First-principles data

interfacial Ge dangling bond (O₂Ge back-bonds) at the Ge(001)/GeO2 interface, structural model 2, 1.1 Å into the amorphous GeO2 from interface 1, total charge 0, reaction: Ge• + HCl → Ge-Cl + H by RPBE (remark: one path at one site in one model; the released atom ends up bonded, not free; may include a change elsewhere in the stack; not checked against measurements) -> TS energy referenced to the separated reactants, neutral dangling bond and gas-phase HCl 1.35 eV